Computed values

DFT-r2SCAN run on interstitial H at the Σ3 (112)[1-10] symmetric tilt grain boundary in fluorite CoSi2, solute at its minimum-energy site, area per solute 1.04 nm² finished: shortest H-Co distance from the solute = 1.52 angstrom, shortest H-Si distance from the solute = 1.77 angstrom, Bader charge of the H solute = -0.38 e, site volume of the H solute from Voronoi tessellation = 11.2 Å³